C21H14NOP (space group P21, monoclinic); r2SCAN+rVV10 shifted to the HSE06 gap; refractive index at 589 nm (at 8° from a) 1.74; refractive index at 589 nm (along b) 1.90; refractive index at 589 nm (nearly perpendicular to the ab plane) 2.45
V12Sn3Sb (space group Pmmm, orthorhombic); r²SCAN; states at Fermi level with spin-orbit coupling 0.61 per eV per atom
Pd9Sb2Te (space group P4/mmm, tetragonal); r²SCAN; plasma frequency 3.36 eV; rms Fermi velocity 3.24 ×10⁵ m/s; resistivity times mean free path 15.8 ×10⁻¹⁶ Ω m²; lowest plasma frequency 3.35 eV; highest plasma frequency 3.38 eV; resistivity times mean free path along best axis 15.7 ×10⁻¹⁶ Ω m²
NaLiWF6 (space group C2/c, monoclinic); r2SCAN+U; energy above hull 18 meV/atom; density 4.71 g/cm³
La3TeO7 (space group Cmcm); r²SCAN; volume 16 Å³ per atom
Tl5ScSe4 (space group C2/m, monoclinic); r2SCAN+rVV10; energy above hull 31 meV/atom; cohesive energy 3.49 eV/atom; density 7.85 g/cm³; formation energy with spin-orbit coupling -0.754 eV/atom
LaAg2Zn10 (space group Fmmm, orthorhombic); r²SCAN; interband ε2 (3 eV) 10; interband ε2 (5 eV) 4.9
La4BiTe3 (space group I4/mmm, tetragonal); r2SCAN+rVV10; mean Bader basin volume (La) 24.9 Å³; mean Bader basin volume (Bi) 45.9 Å³; mean Bader basin volume (Te) 43.2 Å³
MnPt2Cu5 (space group Pbam, orthorhombic); r²SCAN; field gradient Vzz (Mn) 4.64 ×10²¹ V/m²; field gradient's asymmetry (Mn) 0.07; quadrupole coupling size (Mn) 37.0 MHz; highest NQR line (Mn) 11.1 MHz
PbEu2S3 (space group P-3m1, trigonal); r2SCAN+rVV10; plasma frequency 0.45 eV; rms Fermi velocity 1.65 ×10⁵ m/s; resistivity times mean free path 514 ×10⁻¹⁶ Ω m²; lowest plasma frequency 0.27 eV; highest plasma frequency 0.52 eV; resistivity times mean free path along best axis 399 ×10⁻¹⁶ Ω m²
V3IrPt2 (space group P4/mmm, tetragonal); r²SCAN; log moment slope with log volume 6.19; hydrostatic bulk modulus 232 GPa
Rb6PaO6 (space group R-3, rhombohedral); r²SCAN; site moments (Pa) 0.06 μB; site moments (O) 0.15 μB
C14H26Cu2N4O10 (space group P-1, triclinic); r2SCAN+rVV10; mean electron mass 10.00 electron masses
Pd2HfSn (space group Pmmn, orthorhombic); r²SCAN; nearest neighbours (Pd–Hf) 2.78 Å; nearest neighbours (Pd–Sn) 2.81 Å
Y5In4 (space group P63/mcm, hexagonal); r²SCAN; plasma frequency 1.84 eV; rms Fermi velocity 2.45 ×10⁵ m/s; resistivity times mean free path 39.9 ×10⁻¹⁶ Ω m²; lowest plasma frequency 1.48 eV; highest plasma frequency 2.41 eV; resistivity times mean free path along best axis 24.5 ×10⁻¹⁶ Ω m²
MgNb3Se6 (space group P6322, hexagonal); r²SCAN; permittivity at 633 nm (ε1) 15; permittivity at 633 nm (ε2) 7.8